Simulation summary

VSe [P63/mmc, hexagonal] was studied in r2SCAN, where its per-axis rms displacement of V atoms from equilibrium at 0 K equals 0.045 Å and its per-axis rms displacement of Se atoms from equilibrium at 0 K equals 0.039 Å.

Within r2SCAN, Mg6MnS8 [Fm-3m, cubic] is found to have a per-axis rms displacement of Mg atoms from equilibrium at 0 K of 0.058 Å, a per-axis rms displacement of Mn atoms from equilibrium at 0 K of 0.042 Å and a per-axis rms displacement of S atoms from equilibrium at 0 K of 0.050 Å.

Within r2SCAN+U, CoVO4 [Cmcm, orthorhombic] is found to have a per-axis rms displacement of Co atoms from equilibrium at 0 K of 0.034 Å, a per-axis rms displacement of V atoms from equilibrium at 0 K of 0.035 Å and a per-axis rms displacement of O atoms from equilibrium at 0 K of 0.053 Å.

Y3AgSiS7 [P63, hexagonal] was studied in r2SCAN, where its per-axis rms displacement of Ag atoms from equilibrium at 0 K equals 0.043 Å, its per-axis rms displacement of Y atoms from equilibrium at 0 K equals 0.042 Å, its per-axis rms displacement of Si atoms from equilibrium at 0 K equals 0.047 Å and its per-axis rms displacement of S atoms from equilibrium at 0 K equals 0.051 Å.

CaHPO4·2H2O [Cc, monoclinic] was studied in r2SCAN+rVV10, where its per-axis rms displacement of Ca atoms from equilibrium at 0 K equals 0.049 Å, its per-axis rms displacement of H atoms from equilibrium at 0 K equals 0.138 Å, its per-axis rms displacement of P atoms from equilibrium at 0 K equals 0.043 Å and its per-axis rms displacement of O atoms from equilibrium at 0 K equals 0.067 Å.

Within r2SCAN, Ba3Zn5In2O11 [F-43m, cubic] is found to have a per-axis rms displacement of Ba atoms from equilibrium at 0 K of 0.039 Å, a per-axis rms displacement of Zn atoms from equilibrium at 0 K of 0.042 Å, a per-axis rms displacement of In atoms from equilibrium at 0 K of 0.033 Å and a per-axis rms displacement of O atoms from equilibrium at 0 K of 0.058 Å.

BaSF [C2/m, monoclinic] was studied in r2SCAN, where its per-axis rms displacement of Ba atoms from equilibrium at 0 K equals 0.039 Å, its per-axis rms displacement of S atoms from equilibrium at 0 K equals 0.060 Å and its per-axis rms displacement of F atoms from equilibrium at 0 K equals 0.066 Å.

Within r2SCAN+U+rVV10, Cs3Cr2Cl9 [P63/mmc, hexagonal] is found to have a per-axis rms displacement of Cs atoms from equilibrium at 0 K of 0.049 Å, a per-axis rms displacement of Cr atoms from equilibrium at 0 K of 0.047 Å and a per-axis rms displacement of Cl atoms from equilibrium at 0 K of 0.061 Å.

Within r2SCAN, shandite-type Co3In2S2 is found to have a per-axis rms displacement of Co atoms from equilibrium at 0 K of 0.041 Å, a per-axis rms displacement of In atoms from equilibrium at 0 K of 0.042 Å and a per-axis rms displacement of S atoms from equilibrium at 0 K of 0.046 Å.

YPaSe4 [C2/m] was studied in r2SCAN+rVV10, where its per-axis rms displacement of Y atoms from equilibrium at 0 K equals 0.044 Å, its per-axis rms displacement of Pa atoms from equilibrium at 0 K equals 0.032 Å and its per-axis rms displacement of Se atoms from equilibrium at 0 K equals 0.044 Å.

SrB4O7 [Pmn21, orthorhombic] was studied in r2SCAN, where its per-axis rms displacement of Sr atoms from equilibrium at 0 K equals 0.040 Å, its per-axis rms displacement of B atoms from equilibrium at 0 K equals 0.048 Å and its per-axis rms displacement of O atoms from equilibrium at 0 K equals 0.048 Å.

Within r2SCAN+rVV10, Cs2PaCl6 [Fm-3m, cubic] is found to have a per-axis rms displacement of Cs atoms from equilibrium at 0 K of 0.053 Å, a per-axis rms displacement of Pa atoms from equilibrium at 0 K of 0.038 Å and a per-axis rms displacement of Cl atoms from equilibrium at 0 K of 0.070 Å.